Si substituted for Mo at the (211) twin boundary of C11b-type MoSi2, substituting on the most open Mo site, one antisite atom per 0.85 nm² / DFT-r2SCAN (remark: not checked against measurements) / segregation energy from a substitutional site in bulk MoSi2 (negative if bound) -1.88 eV